DFT results

- methyl-functionalized amorphous SiO₂ (model of SiOCH) with 2.8 Si-CH₃/nm² and 1.4 OH/nm², reaction O-H* + Ru(EtCp)2 → O-Ru(EtCp)* + EtCpH (Ru(EtCp)2 = bis(ethylcyclopentadienyl)ruthenium) at a full inhibitor layer of butyltrihydroxysilane (bound by Si(nBu)(OH)3 → SiC4H11O3* + H*; 2.8 per nm²), less one molecule per cell,, simulation cell cross-section 1.45 nm²: optB88-vdW//r2SCAN+rVV10 (remark: not checked against measurements; one patch of a glass that a learned potential made; the slab may have a lower form) apparent barrier (transition state vs. separated reactants) 1.57 eV, ETS − EIS, with the adsorbed state as initial state (IS) 2.76 eV, change in transition-state energy on inhibition, inhibited minus uninhibited, most favourable site on each surface 0.76 eV, final-state energy with products adsorbed, relative to reactants at infinite separation 0.64 eV, overall reaction energy, separated reactants to separated products 1.74 eV